Calculated properties

1. TaWMo4 (Cmmm, #65), (100) slab, 6.7 Å thin film: PET-OMat-S (machine-learned potential) surface energy per unit area 2.90 J/m2